Task: estimate the PBEsol + Kubo-Greenwood result for a random distribution of interstitial nitrogen in CoSi in P2$_{1}$3 (12.0 defects per 100 lattice sites, initialized ferromagnetically, no phonons, orientationally averaged) (remark: not checked against measurements; unreliable and perhaps mostly an artifact, as the method gives even the perfect crystal a sizable resistivity; the host has few or slow carriers, so it may be off severalfold; not fully relaxed).
Answer: spin-up residual resistivity (spin parallel to the initial moments) 680 uOhm cm and single-spin-channel residual resistivity ρ$_{0}$ (spin antiparallel to the initial magnetisation) 690 uOhm cm